DFT results

[PET-MAD-S 1.6 (machine-learned potential)] Ga2Al5P2As5 [R3m], -4.5% uniaxial strain along [1-100], other dimensions held: E_strain = 20.09 meV per atom, uniaxial stress (+ tensile, − compressive) = -6.634 GPa
[PET-OMAD-S (machine-learned potential)] Ba2PbSnO6 [P4/mmm], +3% biaxial strain in the (001) plane: E_strain = 20.89 meV per atom, average in-plane stress (σxx + σyy)/2 (tensile > 0) = 6.987 GPa
[DFT-PBE] Hg6O7Si2, atomically thin sheet, uniaxial ε = -2.4% along the shortest lattice translation: E_strain = 1.047 meV per atom, σ2D (uniaxial, tensile positive) = -0.280 N/m
[MACE-MPA-0 (machine-learned potential)] orthorhombic B4ReTh [#65], +2% biaxial strain parallel to (001): E_strain = 13.87 meV per atom, average in-plane stress (σxx + σyy)/2 (tensile > 0) = 9.522 GPa